Computed values

Ag2Pd5Sm (I4/mmm, No. 139) by r2SCAN meta-GGA (remark: 4f moments left out) -> magnetic moment 0.00 μB per atom
RhTe (R-3m) by vdW-DF-cx -> magnetic moment 0.00 μB per atom